Computed values

According to r2SCAN+rVV10 on rescaled rev-vdW-DF2 geometries, As in place of one Ta atom 1.2 Å below the Si-terminated TaSi2(10-12) surface (remark: the same calculation in rev-vdW-DF2 missed its lab check on pure metals; metastable, as the impurity lies lower away from the site) has a substitution energy of As for Ta (As referenced to gas-phase AsH<sub>3</sub> minus 3/2 H<sub>2</sub>, Ta to solid Ta) of 2.28 eV. According to r2SCAN + T-matrix and Boltzmann transport, titanium replacing boron in BN (No. 216) (q = +1, n<sub>def</sub> = 1 × 10²⁰ cm⁻³, no scattering by free carriers) (remark: this method missed its lab check on dopants that give free carriers; the defect's scattering is probably a little low) has a phonon heat conductivity at a temperature of 200 K of 480 W/m-K, a phonon heat conductivity at a temperature of 400 K of 288 W/m-K and a phonon heat conductivity at a temperature of 600 K of 246 W/m-K.